DFT results

At the HSE06 level, the strontium magnesium selenide SrMg₅Se₆ (C2/m, no. 12) shows a cell parameter a of 6.869 Å, a cell parameter along the b axis of 11.92 Å, a c of 6.858 Å, a density ρ of 4.285 g/cm³, a ⟨d_NN⟩ of 2.691 Å and a lattice parameter β (conventional cell) of 109.5 deg.
According to rVV10, substitutional Zn on the Sb site (next to 3 Se and 3 Te) in Sb₂Se₂Te (R3m, no. 160) (1 in 14) has a cell parameter a of 4.184 Å, a c of 29.32 Å, an average distance from the dopant site to its 6 nearest neighbors of 2.903 Å and a change in cell volume per atom of -1.421 %.
At the HSE06 level, S substituting for Br in LiBrF4 (I-4) (12.5% S) shows a cell parameter a of 6.544 Å, a c of 4.590 Å, an average distance from the dopant site to its 4 nearest neighbors of 1.757 Å and a change in cell volume per atom of -0.888 %.
According to r2SCAN, substitutional W on the Si site in 3C-carborundum (1 in 27) has a cell parameter a of 4.377 Å, an average distance from the dopant site to its 4 nearest neighbors of 2.021 Å and a change in cell volume per atom of 1.438 %.